Relaxed structures from a DFT study of Nb on Mo's site beside P on S's site in free-standing monolayer 2H-MoS2

They can include metastable forms and reference structures, such as a clean host or a free molecule. Learned potentials proposed many of the starting structures, and made any amorphous part.

A slab (Mo35NbPS71, charge +1, net moment 1 μB), relaxed in HSE06:
108
Lattice="18.902 0 0 -9.451 16.3696 0 0 0 19" pbc="T T F"
S 9.451 1.821 7.947
S 4.731 4.548 7.949
S 7.877 4.548 7.946
S 11.025 4.548 7.946
S 14.171 4.548 7.949
S -1.58 4.601 7.933
S 1.58 4.601 7.933
S -3.155 7.292 7.94
S 0 7.297 7.941
S 3.155 7.292 7.94
S 6.304 7.275 7.941
S 9.451 7.271 7.941
S 12.598 7.275 7.941
S -4.721 10 7.938
S -1.575 10.012 7.938
S 1.575 10.012 7.938
S 4.721 10 7.938
S 7.874 9.997 7.942
S 11.028 9.997 7.942
S -6.287 12.713 7.949
S -3.141 12.729 7.943
S 0 12.734 7.941
S 3.141 12.729 7.943
S 6.287 12.713 7.949
S 9.451 12.722 7.95
S -7.81 15.431 7.949
S 7.81 15.431 7.949
S -1.567 15.462 7.948
S 1.567 15.462 7.948
S 3.159 1.81 7.972
S 6.31 1.822 7.952
S 12.592 1.822 7.952
S 15.743 1.81 7.972
S 0 1.867 7.975
S -4.69 15.448 7.951
S 4.69 15.448 7.951
Mo 6.317 0.002 9.501
Mo 9.451 0.003 9.498
Mo 12.585 0.002 9.501
Mo 4.735 2.728 9.502
Mo 7.882 2.73 9.499
Mo 11.02 2.73 9.499
Mo 14.167 2.728 9.502
Mo -1.597 2.816 9.503
Mo 1.597 2.816 9.504
Mo -3.16 5.481 9.492
Mo 0 5.484 9.494
Mo 3.16 5.481 9.492
Mo 6.304 5.462 9.494
Mo 9.451 5.458 9.493
Mo 12.598 5.462 9.494
Mo -4.729 8.189 9.49
Mo -1.578 8.201 9.49
Mo 1.578 8.201 9.49
Mo 4.729 8.189 9.49
Mo 7.878 8.181 9.49
Mo 11.024 8.181 9.49
Mo -6.29 10.897 9.492
Mo -3.147 10.912 9.491
Mo 0 10.917 9.49
Mo 3.147 10.912 9.491
Mo 6.29 10.897 9.492
Mo 9.451 10.903 9.493
Mo -4.71 13.629 9.498
Mo -1.568 13.639 9.495
Mo 1.569 13.639 9.495
Mo 4.71 13.629 9.498
Mo 7.861 13.61 9.501
Mo 11.041 13.61 9.501
Mo -6.236 16.342 9.515
Mo 6.236 16.342 9.515
Nb 9.451 16.298 9.525
S 3.163 1.816 11.044
S 9.451 1.821 11.05
S 15.739 1.816 11.044
P 0 1.885 10.963
S 4.732 4.559 11.044
S 7.878 4.553 11.044
S 11.024 4.553 11.044
S 14.17 4.558 11.044
S -3.155 7.296 11.041
S 0 7.302 11.04
S 3.155 7.296 11.041
S 6.304 7.279 11.041
S 9.451 7.274 11.041
S 12.598 7.279 11.041
S -4.72 9.998 11.043
S -1.574 10.011 11.042
S 1.574 10.011 11.042
S 4.72 9.998 11.043
S 7.873 9.995 11.04
S 11.029 9.995 11.04
S -6.282 12.703 11.044
S -3.137 12.723 11.045
S 0 12.729 11.045
S 3.138 12.723 11.045
S 6.282 12.703 11.044
S 9.451 12.71 11.045
S -1.564 15.457 11.048
S 1.564 15.457 11.048
S 6.314 1.823 11.051
S 12.588 1.823 11.051
S -1.587 4.615 11.058
S 1.587 4.615 11.058
S -7.799 15.409 11.067
S -4.678 15.438 11.059
S 4.678 15.438 11.059
S 7.799 15.409 11.067

A slab (Mo35NbPS71, net moment 2 μB), relaxed in HSE06:
108
Lattice="18.902 0 0 -9.451 16.3696 0 0 0 19" pbc="T T F"
S 0 1.872 7.925
S -1.573 4.576 7.95
S 1.574 4.576 7.95
S 0 7.293 7.949
S -6.27 12.71 7.947
S 6.27 12.71 7.947
S -7.828 15.429 7.945
S 7.828 15.429 7.944
S 3.169 1.81 7.956
S 6.308 1.819 7.959
S 9.451 1.819 7.958
S 12.594 1.818 7.959
S 15.733 1.81 7.956
S 7.878 4.546 7.955
S 11.024 4.546 7.955
S 4.728 4.55 7.954
S 14.175 4.55 7.954
S -3.15 7.284 7.952
S 3.15 7.284 7.951
S 6.3 7.273 7.953
S 9.451 7.273 7.955
S 12.602 7.273 7.954
S -4.719 9.999 7.954
S -1.573 10.008 7.953
S 1.572 10.009 7.953
S 4.719 10 7.954
S 7.875 9.998 7.953
S 11.027 9.998 7.953
S -3.141 12.73 7.956
S 0 12.733 7.956
S 3.14 12.73 7.956
S 9.451 12.736 7.968
S -4.704 15.457 7.959
S -1.567 15.459 7.955
S 1.567 15.459 7.955
S 4.703 15.457 7.959
Nb 0 0.016 9.504
Mo 3.184 0.005 9.51
Mo 9.451 -0.001 9.507
Mo 15.718 0.005 9.509
Mo -1.585 2.747 9.497
Mo 1.584 2.748 9.498
Mo 4.729 2.732 9.503
Mo 7.879 2.73 9.506
Mo 11.023 2.73 9.506
Mo 14.173 2.732 9.503
Mo -3.155 5.471 9.499
Mo 0 5.485 9.499
Mo 3.156 5.471 9.499
Mo 6.303 5.457 9.502
Mo 9.451 5.456 9.503
Mo 12.599 5.456 9.502
Mo -4.724 8.185 9.502
Mo -1.575 8.193 9.502
Mo 1.575 8.194 9.502
Mo 4.724 8.185 9.502
Mo 7.874 8.182 9.502
Mo 11.028 8.182 9.502
Mo -6.294 10.903 9.503
Mo -3.145 10.912 9.504
Mo 0 10.916 9.504
Mo 3.144 10.912 9.503
Mo 6.294 10.903 9.502
Mo 9.451 10.908 9.501
Mo -7.822 13.608 9.501
Mo -4.713 13.633 9.506
Mo -1.57 13.642 9.506
Mo 1.57 13.642 9.506
Mo 4.713 13.633 9.506
Mo 7.822 13.607 9.501
Mo -3.134 16.365 9.507
Mo 3.133 16.365 9.507
S -1.577 4.571 11.047
S 1.578 4.572 11.047
S 4.725 4.554 11.049
S 14.177 4.553 11.049
S 6.3 7.274 11.05
S 9.451 7.275 11.049
S 7.876 9.998 11.05
S 11.026 9.998 11.05
S 9.451 12.734 11.036
S 3.158 1.818 11.054
S 6.305 1.82 11.052
S 9.451 1.821 11.055
S 12.597 1.82 11.052
S 15.744 1.818 11.054
P 0 1.911 11.075
S 7.877 4.549 11.052
S 11.025 4.549 11.052
S -3.149 7.282 11.051
S 0 7.291 11.052
S 3.15 7.282 11.051
S 12.602 7.274 11.05
S -4.72 9.998 11.051
S -1.573 10.006 11.053
S 1.573 10.006 11.053
S 4.72 9.998 11.051
S -6.273 12.708 11.06
S -3.141 12.728 11.055
S 0 12.732 11.055
S 3.141 12.728 11.055
S 6.273 12.708 11.06
S -7.828 15.424 11.056
S 7.827 15.424 11.056
S -4.701 15.456 11.056
S -1.567 15.458 11.058
S 1.567 15.458 11.058
S 4.702 15.456 11.056

A slab (Mo35NbPS71), relaxed in HSE06:
108
Lattice="18.902 0 0 -9.451 16.3696 0 0 0 19" pbc="T T F"
S 9.451 1.821 7.947
S 4.725 4.548 7.948
S 7.876 4.547 7.944
S 11.025 4.546 7.944
S 14.175 4.547 7.945
S -1.573 4.598 7.934
S 1.577 4.585 7.941
S -3.153 7.291 7.937
S 0.001 7.299 7.936
S 3.152 7.289 7.938
S 6.3 7.273 7.941
S 9.45 7.272 7.939
S 12.6 7.274 7.939
S -4.72 10.002 7.935
S -1.573 10.013 7.936
S 1.574 10.012 7.937
S 4.719 10 7.938
S 7.873 9.999 7.941
S 11.027 9.998 7.939
S -6.285 12.716 7.944
S -3.142 12.732 7.94
S 0 12.736 7.94
S 3.141 12.729 7.943
S 6.284 12.713 7.945
S 9.451 12.727 7.948
S -7.815 15.427 7.931
S -1.568 15.461 7.944
S 1.566 15.461 7.946
S 3.168 1.807 7.958
S 6.308 1.819 7.95
S 12.597 1.82 7.951
S 15.746 1.803 7.971
S -0.001 1.867 7.956
S 4.692 15.448 7.951
S 7.819 15.431 7.952
S -4.703 15.456 7.953
Mo 9.45 0.001 9.496
Mo 4.733 2.727 9.497
Mo 7.88 2.731 9.496
Mo 11.023 2.73 9.496
Mo 14.174 2.729 9.498
Mo -1.579 2.802 9.5
Mo 1.593 2.77 9.498
Mo -3.159 5.48 9.487
Mo 0 5.494 9.49
Mo 3.156 5.482 9.489
Mo 6.302 5.457 9.491
Mo 9.451 5.457 9.49
Mo 12.6 5.458 9.49
Mo -4.727 8.19 9.486
Mo -1.575 8.201 9.486
Mo 1.576 8.199 9.487
Mo 4.725 8.188 9.488
Mo 7.876 8.181 9.488
Mo 11.025 8.181 9.486
Mo -6.292 10.9 9.487
Mo -3.146 10.914 9.487
Mo 0 10.919 9.488
Mo 3.146 10.912 9.489
Mo 6.29 10.899 9.49
Mo 9.452 10.905 9.489
Mo -7.857 13.61 9.495
Mo -4.711 13.631 9.494
Mo -1.571 13.641 9.492
Mo 1.569 13.64 9.493
Mo 4.71 13.628 9.497
Mo 7.855 13.609 9.497
Mo 6.241 16.345 9.512
Nb 9.481 16.311 9.516
Mo -6.262 16.368 9.508
Mo -3.133 16.368 9.497
Mo 3.133 16.368 9.499
S 3.167 1.814 11.048
S 6.31 1.82 11.045
S 9.451 1.821 11.045
S 12.594 1.822 11.046
S 15.746 1.812 11.04
P -0.004 1.892 10.98
S -1.582 4.612 11.048
S 1.582 4.597 11.043
S 4.726 4.557 11.039
S 7.877 4.551 11.041
S 11.025 4.551 11.04
S 14.175 4.558 11.039
S -3.153 7.294 11.035
S 0 7.304 11.039
S 3.151 7.293 11.039
S 6.301 7.276 11.036
S 9.451 7.275 11.036
S 12.601 7.278 11.035
S -4.72 10 11.037
S -1.574 10.012 11.037
S 1.572 10.01 11.038
S 4.718 9.998 11.04
S 7.874 9.996 11.035
S 11.028 9.996 11.035
S -6.281 12.707 11.039
S -3.14 12.726 11.041
S -0.002 12.731 11.041
S 3.138 12.723 11.043
S 6.281 12.704 11.043
S 9.453 12.716 11.038
S -4.693 15.448 11.047
S -1.566 15.456 11.046
S 1.563 15.456 11.046
S -7.806 15.409 11.069
S 4.681 15.439 11.055
S 7.813 15.413 11.051

A slab (Mo35NbPS71, charge +2), relaxed in HSE06:
108
Lattice="18.902 0 0 -9.451 16.3696 0 0 0 19" pbc="T T F"
S 9.451 1.817 7.944
S 4.731 4.54 7.948
S 7.875 4.545 7.945
S 11.027 4.545 7.945
S 14.172 4.54 7.949
S -1.581 4.595 7.935
S 1.581 4.596 7.934
S -3.153 7.29 7.935
S 0 7.291 7.936
S 3.153 7.29 7.935
S 6.308 7.273 7.936
S 9.451 7.265 7.936
S 12.594 7.272 7.936
S -4.721 9.995 7.931
S -1.577 10.012 7.929
S 1.577 10.012 7.929
S 4.721 9.995 7.931
S 7.872 9.996 7.937
S 11.03 9.996 7.937
S -6.29 12.713 7.949
S -3.138 12.729 7.937
S 0 12.731 7.933
S 3.138 12.729 7.937
S 6.289 12.714 7.949
S 9.451 12.72 7.949
S -1.57 15.462 7.944
S 1.57 15.463 7.945
S 3.148 1.808 7.983
S 6.308 1.822 7.954
S 12.594 1.822 7.954
S 15.754 1.809 7.982
S 0 1.861 7.971
S -7.81 15.438 7.96
S -4.692 15.446 7.952
S 4.692 15.446 7.953
S 7.809 15.438 7.959
Mo 6.315 0.001 9.502
Mo 9.451 -0.001 9.496
Mo 12.586 0.001 9.502
Mo 4.728 2.721 9.507
Mo 7.885 2.728 9.499
Mo 11.017 2.728 9.499
Mo 14.174 2.721 9.507
Mo -1.577 2.811 9.515
Mo 1.576 2.813 9.516
Mo -3.164 5.479 9.489
Mo 0 5.48 9.491
Mo 3.164 5.479 9.489
Mo 6.301 5.461 9.492
Mo 9.451 5.453 9.492
Mo 12.601 5.461 9.493
Mo -1.576 8.203 9.484
Mo 1.576 8.203 9.483
Mo 4.728 8.184 9.485
Mo 7.881 8.179 9.487
Mo 11.021 8.179 9.487
Mo 14.173 8.184 9.485
Mo -6.287 10.894 9.488
Mo -3.149 10.911 9.485
Mo 0 10.913 9.483
Mo 3.149 10.911 9.485
Mo 6.287 10.894 9.488
Mo 9.451 10.898 9.49
Mo -4.708 13.624 9.496
Mo -1.565 13.637 9.49
Mo 1.565 13.637 9.49
Mo 4.707 13.624 9.497
Mo 7.864 13.613 9.503
Mo 11.038 13.612 9.503
Mo -6.232 16.34 9.524
Mo 6.234 16.341 9.524
Nb 9.451 16.307 9.546
P 0 1.876 10.99
S 4.731 4.556 11.045
S 7.876 4.552 11.044
S 11.026 4.552 11.044
S 14.171 4.556 11.045
S -3.152 7.299 11.037
S 0 7.302 11.036
S 3.152 7.299 11.037
S 6.306 7.279 11.039
S 9.451 7.27 11.04
S 12.596 7.279 11.039
S -4.718 9.993 11.04
S -1.575 10.012 11.037
S 1.575 10.012 11.037
S 4.718 9.993 11.039
S 7.87 9.992 11.038
S 11.032 9.993 11.038
S -6.281 12.698 11.042
S -3.132 12.72 11.043
S 0 12.723 11.041
S 3.132 12.719 11.043
S 6.281 12.698 11.041
S 9.451 12.703 11.047
S -1.565 15.453 11.047
S 1.564 15.454 11.047
S 3.157 1.81 11.052
S 6.316 1.821 11.053
S 9.451 1.815 11.053
S 12.585 1.821 11.053
S 15.745 1.811 11.052
S -1.589 4.623 11.058
S 1.59 4.625 11.058
S -7.788 15.405 11.071
S -4.67 15.429 11.063
S 4.671 15.429 11.062
S 7.788 15.405 11.071

A slab (Mo35NbPS71, charge -1, net moment 1 μB), relaxed in r2SCAN+rVV10:
108
Lattice="19.0338 0 0 -9.5169 16.4837 0 0 0 19" pbc="T T F"
S 6.348 1.828 7.949
S 9.516 1.83 7.947
S 12.686 1.828 7.947
S 0.001 1.874 7.928
S -1.582 4.614 7.932
S 1.583 4.613 7.934
S 4.756 4.577 7.944
S 7.93 4.576 7.945
S 11.103 4.576 7.944
S 14.278 4.577 7.941
S -3.171 7.338 7.936
S 0.001 7.348 7.934
S 3.172 7.338 7.938
S 6.343 7.324 7.942
S 9.517 7.323 7.941
S 12.691 7.325 7.94
S -4.752 10.072 7.938
S -1.584 10.082 7.938
S 1.584 10.081 7.938
S 4.752 10.071 7.939
S 7.929 10.071 7.942
S 11.105 10.071 7.941
S -6.329 12.808 7.944
S -3.164 12.819 7.943
S 0 12.823 7.942
S 3.164 12.819 7.942
S 6.329 12.807 7.942
S 9.517 12.82 7.946
S -7.88 15.542 7.933
S 7.881 15.542 7.932
S -4.737 15.561 7.95
S -1.58 15.566 7.946
S 1.579 15.566 7.944
S 4.737 15.561 7.947
S 3.18 1.818 7.955
S 15.856 1.818 7.953
Mo 4.76 2.745 9.501
Mo 7.932 2.746 9.503
Mo 11.102 2.746 9.501
Mo 14.274 2.745 9.497
Mo -1.585 2.785 9.494
Mo 1.586 2.784 9.495
Mo -3.173 5.512 9.49
Mo 0 5.527 9.492
Mo 3.174 5.513 9.493
Mo 6.343 5.494 9.498
Mo 9.517 5.493 9.498
Mo 12.691 5.494 9.496
Mo -4.756 8.245 9.494
Mo 4.756 8.245 9.496
Mo 7.93 8.239 9.496
Mo 11.104 8.239 9.495
Mo -1.585 8.255 9.493
Mo 1.585 8.255 9.494
Mo -6.334 10.979 9.497
Mo -3.167 10.989 9.497
Mo 0 10.994 9.497
Mo 3.168 10.989 9.497
Mo 6.335 10.979 9.497
Mo 9.517 10.985 9.496
Mo -7.912 13.713 9.5
Mo -4.744 13.727 9.502
Mo -1.581 13.735 9.502
Mo 1.581 13.734 9.501
Mo 4.744 13.727 9.501
Mo 7.912 13.713 9.499
Mo -6.31 16.473 9.511
Mo -3.158 16.479 9.505
Mo 0 16.482 9.503
Mo 3.159 16.479 9.502
Mo 6.31 16.473 9.508
Nb 9.518 16.461 9.51
S 14.281 4.582 11.048
S 12.692 7.325 11.05
S 9.517 12.815 11.049
S 3.168 1.828 11.053
S 6.346 1.831 11.058
S 9.518 1.832 11.058
S 12.689 1.831 11.056
S 15.865 1.828 11.05
P 0 1.905 11.059
S -1.586 4.613 11.051
S 1.585 4.612 11.052
S 4.753 4.583 11.051
S 7.93 4.58 11.055
S 11.105 4.58 11.053
S -3.17 7.336 11.05
S 0 7.346 11.052
S 3.17 7.336 11.052
S 6.343 7.326 11.051
S 9.517 7.326 11.051
S -4.752 10.069 11.054
S -1.584 10.078 11.054
S 1.584 10.078 11.054
S 4.752 10.07 11.054
S 7.929 10.07 11.05
S 11.105 10.07 11.05
S -6.329 12.802 11.056
S -3.163 12.814 11.058
S 0.001 12.819 11.058
S 3.164 12.815 11.057
S 6.329 12.803 11.055
S -7.881 15.533 11.072
S 7.881 15.533 11.07
S -4.732 15.556 11.063
S -1.578 15.564 11.061
S 1.58 15.564 11.06
S 4.733 15.556 11.061

A slab (Mo35NbPS71, charge -1, net moment 1 μB), relaxed in HSE06:
108
Lattice="18.902 0 0 -9.451 16.3696 0 0 0 19" pbc="T T F"
S 0 1.862 7.936
S -1.572 4.582 7.939
S 1.572 4.582 7.939
S -3.15 7.287 7.946
S 0 7.296 7.943
S 3.15 7.287 7.946
S -4.719 10.002 7.948
S -1.573 10.012 7.947
S 1.573 10.012 7.947
S 4.719 10.002 7.948
S -7.826 15.432 7.936
S 7.826 15.432 7.936
S 3.159 1.805 7.961
S 6.305 1.816 7.957
S 9.451 1.818 7.957
S 12.598 1.816 7.958
S 15.742 1.805 7.962
S 4.724 4.546 7.952
S 7.876 4.544 7.954
S 11.026 4.544 7.955
S 14.178 4.546 7.953
S 6.3 7.274 7.95
S 9.451 7.272 7.951
S 12.603 7.273 7.951
S 7.874 10 7.951
S 11.029 10 7.951
S -6.286 12.718 7.951
S -3.143 12.731 7.952
S 0 12.735 7.951
S 3.143 12.731 7.952
S 6.286 12.719 7.952
S 9.451 12.729 7.955
S -4.706 15.454 7.957
S -1.569 15.459 7.954
S 1.569 15.459 7.955
S 4.706 15.454 7.958
Mo 4.727 2.727 9.5
Mo 7.877 2.728 9.504
Mo 11.025 2.728 9.504
Mo 14.175 2.727 9.501
Mo -1.577 2.766 9.493
Mo 1.577 2.767 9.492
Mo -3.151 5.474 9.493
Mo 0 5.487 9.491
Mo 3.152 5.474 9.492
Mo 6.3 5.456 9.498
Mo 9.451 5.455 9.5
Mo 12.602 5.456 9.499
Mo -4.723 8.187 9.497
Mo -1.575 8.197 9.495
Mo 1.575 8.197 9.494
Mo 4.723 8.187 9.496
Mo 7.875 8.182 9.497
Mo 11.027 8.182 9.498
Mo -6.291 10.903 9.498
Mo -3.146 10.913 9.498
Mo 0 10.917 9.498
Mo 3.146 10.913 9.498
Mo 6.291 10.903 9.498
Mo 9.451 10.908 9.497
Mo -7.858 13.616 9.499
Mo -4.713 13.633 9.502
Mo -1.571 13.64 9.502
Mo 1.571 13.64 9.503
Mo 4.713 13.633 9.503
Mo 7.858 13.616 9.499
Nb 9.451 16.341 9.506
Mo -6.268 16.361 9.509
Mo -3.137 16.365 9.505
Mo 0 16.368 9.505
Mo 3.137 16.365 9.506
Mo 6.268 16.361 9.51
S 3.145 1.816 11.044
S 15.757 1.816 11.045
S 7.874 4.549 11.048
S 11.027 4.549 11.048
S -1.574 4.579 11.045
S 1.574 4.58 11.045
S 4.72 4.551 11.042
S 14.182 4.552 11.044
S -3.148 7.285 11.044
S 0 7.293 11.043
S 3.148 7.285 11.044
S 6.298 7.275 11.044
S 9.451 7.275 11.045
S 12.604 7.275 11.044
S -4.719 10 11.047
S -1.573 10.008 11.047
S 1.573 10.008 11.047
S 4.719 10 11.047
S 7.874 10 11.044
S 11.028 10 11.044
S -6.287 12.715 11.048
S 6.287 12.715 11.048
S 9.451 12.726 11.041
S 6.301 1.819 11.05
S 9.451 1.819 11.052
S 12.601 1.819 11.051
P 0 1.902 11.054
S -3.143 12.727 11.05
S 0 12.73 11.051
S 3.143 12.727 11.051
S -7.828 15.426 11.064
S -4.702 15.45 11.054
S 4.702 15.45 11.055
S 7.828 15.425 11.064
S -1.569 15.456 11.054
S 1.569 15.456 11.054

A slab (Mo35NbPS71, charge -2), relaxed in r2SCAN+rVV10:
108
Lattice="19.0338 0 0 -9.5169 16.4837 0 0 0 19" pbc="T T F"
S 3.174 1.822 7.921
S 6.346 1.826 7.926
S 9.517 1.828 7.93
S 12.688 1.826 7.927
S 15.86 1.821 7.922
S 0 1.88 7.888
S -1.582 4.608 7.916
S 1.582 4.608 7.915
S 4.754 4.579 7.924
S 7.93 4.576 7.929
S 11.104 4.576 7.929
S 14.28 4.579 7.925
S -3.169 7.338 7.924
S 0 7.344 7.922
S 3.169 7.338 7.923
S 6.341 7.327 7.928
S 9.517 7.326 7.93
S 12.693 7.327 7.929
S -4.752 10.074 7.928
S -1.583 10.08 7.927
S 1.583 10.08 7.927
S 4.752 10.074 7.928
S 7.928 10.074 7.929
S 11.106 10.074 7.929
S -6.331 12.811 7.925
S -3.164 12.818 7.928
S 0 12.821 7.929
S 3.164 12.818 7.928
S 6.33 12.811 7.925
S 9.517 12.822 7.929
S -7.886 15.544 7.899
S 7.886 15.545 7.9
S -4.741 15.56 7.923
S -1.58 15.563 7.928
S 1.581 15.563 7.929
S 4.742 15.56 7.924
Nb 0 0.013 9.467
Mo 4.757 2.744 9.474
Mo 7.93 2.743 9.483
Mo 11.104 2.743 9.484
Mo 14.277 2.743 9.476
Mo -1.584 2.768 9.467
Mo 1.584 2.769 9.466
Mo -3.169 5.508 9.475
Mo 0 5.518 9.477
Mo 3.169 5.509 9.474
Mo 6.341 5.493 9.48
Mo 9.517 5.492 9.483
Mo 12.693 5.494 9.481
Mo -4.753 8.245 9.483
Mo 4.754 8.245 9.483
Mo 7.929 8.241 9.483
Mo 11.105 8.242 9.483
Mo -1.584 8.253 9.482
Mo 1.584 8.253 9.482
Mo -6.335 10.986 9.484
Mo -3.167 10.99 9.485
Mo 0 10.993 9.486
Mo 3.167 10.99 9.485
Mo 6.335 10.986 9.484
Mo 9.517 10.989 9.482
Mo -7.914 13.721 9.477
Mo -4.746 13.731 9.483
Mo -1.581 13.734 9.486
Mo 1.582 13.734 9.486
Mo 4.746 13.731 9.484
Mo 7.914 13.721 9.478
Mo -6.322 16.472 9.477
Mo -3.163 16.477 9.483
Mo 0 16.479 9.485
Mo 3.163 16.477 9.484
Mo 6.322 16.472 9.478
S 3.153 1.831 11.023
S 6.338 1.829 11.035
S 9.517 1.83 11.039
S 12.695 1.829 11.036
S 15.881 1.831 11.024
S -1.58 4.584 11.03
S 1.581 4.584 11.03
S 4.748 4.575 11.029
S 7.927 4.577 11.036
S 11.106 4.577 11.036
S 14.285 4.575 11.03
S -3.167 7.329 11.038
S 0 7.337 11.039
S 3.168 7.329 11.037
S 6.341 7.324 11.036
S 9.517 7.325 11.037
S 12.693 7.325 11.037
S -4.753 10.073 11.041
S -1.584 10.077 11.042
S 1.584 10.077 11.042
S 4.753 10.072 11.041
S 7.929 10.075 11.037
S 11.105 10.075 11.037
S -6.335 12.816 11.038
S -3.167 12.819 11.042
S 0 12.82 11.044
S 3.167 12.819 11.043
S 6.335 12.816 11.039
S 9.517 12.826 11.028
S -4.747 15.564 11.039
S -1.583 15.565 11.042
S 1.583 15.565 11.043
S 4.748 15.564 11.04
P 0 1.885 11.112
S -7.902 15.556 11.05
S 7.903 15.556 11.051

A slab (Mo35NbPS71, charge -2), relaxed in HSE06:
108
Lattice="18.902 0 0 -9.451 16.3696 0 0 0 19" pbc="T T F"
S 3.153 1.808 7.93
S 6.303 1.813 7.935
S 9.452 1.815 7.939
S 12.599 1.813 7.937
S 15.748 1.809 7.93
S -0.001 1.87 7.895
S 4.721 4.546 7.934
S 7.875 4.544 7.938
S 11.027 4.544 7.939
S 14.18 4.547 7.935
S -1.572 4.578 7.924
S 1.571 4.578 7.924
S -3.147 7.286 7.934
S 0 7.292 7.933
S 3.147 7.287 7.933
S 6.297 7.276 7.938
S 9.451 7.275 7.939
S 12.604 7.276 7.938
S -4.719 10.003 7.937
S -1.572 10.01 7.937
S 1.573 10.01 7.937
S 4.719 10.004 7.938
S 7.872 10.003 7.939
S 11.029 10.003 7.939
S -6.286 12.721 7.934
S -3.142 12.729 7.937
S 0.001 12.731 7.939
S 3.143 12.729 7.938
S 6.287 12.722 7.935
S 9.451 12.732 7.939
S -7.829 15.435 7.905
S 7.829 15.435 7.906
S -4.709 15.452 7.931
S -1.569 15.455 7.938
S 1.57 15.455 7.938
S 4.709 15.452 7.934
Nb 0 0.01 9.465
Mo 4.725 2.724 9.475
Mo 7.876 2.725 9.484
Mo 11.026 2.725 9.485
Mo 14.176 2.725 9.477
Mo -1.577 2.751 9.465
Mo 1.576 2.751 9.464
Mo -3.148 5.47 9.476
Mo 0 5.479 9.478
Mo 3.148 5.47 9.475
Mo 6.297 5.455 9.482
Mo 9.451 5.455 9.484
Mo 12.604 5.456 9.482
Mo -4.721 8.187 9.484
Mo -1.573 8.195 9.484
Mo 1.574 8.195 9.484
Mo 4.721 8.187 9.484
Mo 7.874 8.184 9.484
Mo 11.028 8.184 9.484
Mo -6.291 10.908 9.484
Mo -3.145 10.913 9.486
Mo 0 10.916 9.488
Mo 3.145 10.913 9.487
Mo 6.291 10.908 9.485
Mo 9.451 10.911 9.482
Mo -7.86 13.624 9.477
Mo -4.713 13.635 9.483
Mo -1.571 13.638 9.487
Mo 1.571 13.639 9.488
Mo 4.714 13.635 9.485
Mo 7.86 13.624 9.478
Mo -6.277 16.357 9.476
Mo -3.141 16.362 9.484
Mo 0 16.366 9.487
Mo 3.141 16.363 9.485
Mo 6.278 16.359 9.478
S 3.13 1.818 11.014
S 6.295 1.816 11.028
S 9.451 1.817 11.032
S 12.607 1.817 11.029
S 15.772 1.819 11.016
S 4.716 4.542 11.021
S 7.872 4.545 11.029
S 11.029 4.546 11.03
S 14.186 4.544 11.023
S -1.57 4.55 11.023
S 1.57 4.551 11.022
S -3.146 7.278 11.031
S 0 7.285 11.032
S 3.146 7.277 11.031
S 6.297 7.273 11.029
S 9.451 7.275 11.03
S 12.605 7.274 11.03
S -4.72 10.002 11.033
S -1.573 10.007 11.036
S 1.573 10.007 11.036
S 4.721 10.002 11.034
S 7.874 10.004 11.029
S 11.028 10.005 11.029
S -6.292 12.727 11.03
S -3.145 12.73 11.035
S 0 12.731 11.037
S 3.146 12.73 11.036
S 6.293 12.727 11.032
S 9.451 12.737 11.019
S -7.848 15.448 11.043
S 7.848 15.448 11.044
S -4.715 15.456 11.031
S -1.572 15.457 11.035
S 1.572 15.457 11.036
S 4.716 15.456 11.032
P 0 1.873 11.105
